Calculated properties

rutile tin dioxide [P4_2/mnm], Ta incorporated on the Sn sublattice neighboring a vacancy on the Sn sublattice (Ta_Sn–V_Sn), charge -2, spin 1/2, about C1 symmetry, nucleus: Ta with 6 O at 1.82 to 2.15 Å, part of the defect, 5.03 Å from the atom with the most spin / HSE06 / net spin on the atom (in its Voronoi cell): 0.000 electrons
Σ9 (221)/[1-10] symmetric tilt grain boundary in face-centred cubic Al, pulled along its normal at 0 K with the lateral lattice held, 80-site bicrystal 5.6 Å across at its narrowest with boundaries 14 Å apart, 450 eV cutoff, strain counted from the clean bicrystal's length, tension positive / PBEsol (remark: not fully relaxed; a rearranged structure's, as it has already given way in part) / normal stress (at 27% strain): 6.5 GPa
a bilayer of GaSe-type GaInS2 (S-Ga-In-S from the bottom) on GaSe in AbbA CaaC stacking, sites lettered from the bottom, anions in capitals, strained to a common lattice / rev-vdW-DF2 (remark: not checked against measurements) / computed band gap: 1.2 eV
rhombohedral lanthanum aluminate, Sr incorporated on the La sublattice (Sr_La), charge -1, atom: Al with 6 O at 1.89 to 1.92 Å, 3.3 Å from the defect / r2SCAN ΔSCF (remark: such values missed their lab check, which had only other elements) / core-level Al 2p binding-energy shift (relative to the perfect crystal): -0.10 eV / initial-state part of the Al 2p shift (relative to the perfect crystal): -0.10 eV / final-state (screening) part of the Al 2p shift (relative to the perfect crystal): 0.00 eV